DFT results

Q: What does r²SCAN ΔSCF on r²SCAN+rVV10 geometries give for a Cl atom (in Cl3Si; bonded to Si, and to Pd of the surface) of reacted SiCl4 (split into Cl3Si (on Pd) and Cl (on Pd)) on Pd(111) (clean surface) (surface coverage 0.95 nm⁻²) (remark: not checked against measurements; other products may be lower)?
A: The BE(Cl 2p3/2) + Φ(adsorbate-free surface) − BE(Cl 2p3/2, Cl bonded to Si in SiCl$_{4}$ gas) is -3.21 eV, the Cl 2p3/2 BE shift, initial-state part (adsorbate-free surface WF added, reference: Cl bonded to Si in gas-phase SiCl$_{4}$) is -0.09 eV and the electronic relaxation part of the work-function-corrected chlorine 2p3/2 XPS shift vs. Cl attached to Si in SiCl$_{4}$ vapour (Φ of the adsorbate-free surface added) is -3.12 eV.

Task: estimate the r²SCAN ΔSCF on r²SCAN+rVV10 geometries result for a Cl atom (in Cl5W; bonded to W, and to Si of the surface; one of 2 alike) of reacted WCl6 (split into Cl5W (on Co and Si) and Cl (on Si)) on CoSi$_{2}$(111) without adsorbates, its outer trilayer consisting of one Co plane between two Si planes (surface coverage 0.91 nm⁻²) (remark: not checked against measurements; other products may be lower).
Answer: BE(Cl 2p3/2) + Φ(adsorbate-free surface) − BE(Cl 2p3/2, Cl bonded to W in WCl$_{6}$ gas) -1.47 eV, Cl 2p3/2 BE shift, initial-state part (adsorbate-free surface WF added, reference: Cl bonded to W in gas-phase WCl$_{6}$) 0.61 eV and electronic relaxation part of the work-function-corrected chlorine 2p3/2 XPS shift vs. Cl attached to W in WCl$_{6}$ vapour (Φ of the adsorbate-free surface added) -2.08 eV

Q: What does r²SCAN ΔSCF on r²SCAN+rVV10 geometries give for a Cl atom (bonded to Zr; one of 2 alike) of intact adsorbed ZrCl4 on AlN(0001) surface with three F atoms per four surface Al atoms (surface coverage 1.00 nm⁻²) (remark: not checked against measurements; the slab has an unscreened polarization field; a bond of the surface opens)?
A: The Cl 2p3/2 core-electron binding energy shift (ΔCEBE) relative to Cl bound to Zr in an isolated ZrCl$_{4}$ molecule is -1.13 eV, the initial-state contribution to the Cl 2p3/2 core-level shift relative to Cl bonded to Zr in gas-phase ZrCl$_{4}$ is -0.14 eV and the final-state effect on the Cl 2p3/2 core-electron binding energy shift from Cl bonded to Zr in gaseous ZrCl$_{4}$ is -0.99 eV.

Q: What does r²SCAN ΔSCF on r²SCAN+rVV10 geometries give for a Cl atom (in Cl2Si; bonded to Si; one of 2 alike) of the adsorbed product of the step SiCl3* → SiCl2* + Cl* (earlier: Si2Cl6 dissociates at its bond to SiCl3; SiCl3 = trichlorosilyl) on adsorbate-free Ge(100) with buckled Ge-Ge dimers in a p(2×2) arrangement (surface coverage 0.78 nm⁻²) (remark: not checked against measurements; the product may have lower forms)?
A: The Cl 2p3/2 core-electron binding energy shift (ΔCEBE) relative to Cl bound to Si in an isolated Si$_{2}$Cl$_{6}$ molecule is -2.51 eV, the initial-state contribution to the Cl 2p3/2 core-level shift relative to Cl bonded to Si in gas-phase Si$_{2}$Cl$_{6}$ is -0.65 eV and the final-state effect on the Cl 2p3/2 core-electron binding energy shift from Cl bonded to Si in gaseous Si$_{2}$Cl$_{6}$ is -1.86 eV.

Q: What does RPBE ΔSCF on r²SCAN+rVV10 geometries give for a Cl atom (in Cl3Ta; bonded to Ta, and to 2 Mo of the surface) of reacted TaCl5 (split into Cl3Ta (on Mo) and 2 × Cl (on Mo)) on Mo(110) (clean surface) (surface coverage 0.89 nm⁻²) (remark: not checked against measurements; other products may be lower)?
A: The ΔE$_{B}$(Cl 2p3/2) + Φ(adsorbate-free surface), relative to the average over 5 Cl bonded to Ta in gaseous TaCl$_{5}$ is -1.90 eV.

Task: estimate the r²SCAN ΔSCF on r²SCAN+rVV10 geometries result for a Cl atom (in Cl3Si; bonded to Si; Cl-Si 2.06 Å; one of 2 alike) of the adsorbed product of the step Si2Cl6 → SiCl3* + SiCl3* (SiCl3 = trichlorosilyl) on bare InP(110) (coverage 0.68 per nm²) (remark: not checked against measurements; the product may have lower forms).
Answer: Cl 2p3/2 core-electron binding energy shift (ΔCEBE) relative to Cl bound to Si in an isolated Si$_{2}$Cl$_{6}$ molecule -2.09 eV, initial-state contribution to the Cl 2p3/2 core-level shift relative to Cl bonded to Si in gas-phase Si$_{2}$Cl$_{6}$ -0.63 eV and final-state effect on the Cl 2p3/2 core-electron binding energy shift from Cl bonded to Si in gaseous Si$_{2}$Cl$_{6}$ -1.46 eV

Q: What does PBEsol ΔSCF on r²SCAN+rVV10 geometries give for a Cl atom (bonded to Ga of the surface) of the adsorbed product of the step TiCl4 → TiCl3* + Cl* on clean GaAs(110) surface (surface coverage 0.74 nm⁻²) (remark: not checked against measurements; the product may have lower forms)?
A: The Cl 2p3/2 core-electron binding energy shift (ΔCEBE) relative to Cl bound to Ti in an isolated TiCl$_{4}$ molecule is -3.15 eV.

Q: What does r²SCAN ΔSCF on r²SCAN+rVV10 geometries give for a Cl atom (no bond to the surface; accepting 3 H bonds from O) of reacted SiCl4 (split into Cl3Si (on O) and Cl (with no bond to the surface)) on amorphous Ta2O5 with 4.7 OH per nm² (coverage 0.79 per nm²) (remark: not checked against measurements; one small patch, and a learned potential made the glass; the surface is metastable, as it has a lower form; other products may be lower)?
A: The Cl 2p3/2 core-electron binding energy shift (ΔCEBE) relative to Cl bound to Si in an isolated SiCl$_{4}$ molecule is -5.16 eV, the initial-state contribution to the Cl 2p3/2 core-level shift relative to Cl bonded to Si in gas-phase SiCl$_{4}$ is -3.69 eV and the final-state effect on the Cl 2p3/2 core-electron binding energy shift from Cl bonded to Si in gaseous SiCl$_{4}$ is -1.47 eV.